1. GaAs(100) with a Rh2Si overlayer: r2SCAN with HSE06 band edges (remark: this method failed a lab check: a barrier's change between two contacts on one III–V crystal; this method failed a lab check: a barrier's change between two nitrides or other such compounds on Si or Ge) electron barrier height 0.77 eV, hole barrier height 0.46 eV
2. 1L ZrS3 on an IrTe2 electrode: r2SCAN+rVV10 with HSE06 band edges (remark: this method failed a lab check: a barrier's change between two contacts, against spectra) electron barrier height 0.406 eV, hole barrier height 1.618 eV